AgInMgSn [P3m1, No. 156]; SOGGA; electronic DOS in a window of about ±0.2 eV centered on the Fermi energy 0.289 states/eV per atom; average band velocity magnitude at EF 9.529 10⁵ m/s
Au2BaSi2 [I4/mmm, No. 139]; HISS+SOC; electronic DOS in a window of about ±0.2 eV centered on the Fermi energy 0.302 states/eV per atom; VRH shear modulus G 46.38 GPa; polycrystalline Young's modulus (Hill) 119.2 GPa; elastic modulus C11 133.5 GPa; elastic modulus C12 63.79 GPa; elastic modulus C13 70.95 GPa